orthorhombic RhThAs (Pnma) by r²SCAN => mass density 10.86 g/cc, energy above the convex hull of competing phases 10 meV per atom, cohesive energy 6.04 eV per atom, N(EF) 0.14 per eV per atom
triclinic K6Cs20Si6O25 (P1) by r²SCAN => mass density 4.05 g/cc, energy above the convex hull of competing phases 36 meV per atom, cohesive energy 4.13 eV per atom